With r2SCAN+rVV10, we obtain for orthorhombic BaSrMgS3 [Pnma] an isochoric specific heat capacity (298 K) of 0.400 kJ/(kg K).
Calculations on chalcopyrite cadmium tin phosphide with r2SCAN+rVV10 yield an isochoric specific heat capacity (298 K) of 0.308 kJ/(kg K).
With DFT (r2SCAN), we obtain for monoclinic SrAlSiN3 [P21] an isochoric specific heat capacity (298 K) of 0.531 kJ/(kg K).
With DFT (r2SCAN), we obtain for tetragonal Al2GeSe [I-42d] an isochoric specific heat capacity (298 K) of 0.435 kJ/(kg K).
Calculations on orthorhombic SrMg14FeO16 [Pmmm] with r2SCAN+U yield an isochoric specific heat capacity (298 K) of 0.833 kJ/(kg K).
With DFT (r2SCAN), we obtain for K2ZrO3 [Pnma] an isochoric specific heat capacity (298 K) of 0.578 kJ/(kg K).
Calculations on Mg2Mn(PO4)2 [P21/c] with r2SCAN+U yield an isochoric specific heat capacity (298 K) of 0.727 kJ/(kg K).
Calculations on orthorhombic distrontium cuprate (Sr2CuO3) [Immm] with DFT (r2SCAN) yield an isochoric specific heat capacity (298 K) of 0.448 kJ/(kg K).
Calculations on orthorhombic SrNb8O14 [Pbam] with DFT (r2SCAN) yield an isochoric specific heat capacity (298 K) of 0.422 kJ/(kg K).
With DFT (r2SCAN), we obtain for hexagonal CuAuGa2O4 [P-6m2] an isochoric specific heat capacity (298 K) of 0.336 kJ/(kg K).
With DFT (r2SCAN), we obtain for tetragonal praseodymium oxytelluride (Pr2O2Te) [I4/mmm] an isochoric specific heat capacity (298 K) of 0.247 kJ/(kg K).
With DFT (r2SCAN), we obtain for monoclinic erbium oxyhydroxide an isochoric specific heat capacity (298 K) of 0.351 kJ/(kg K).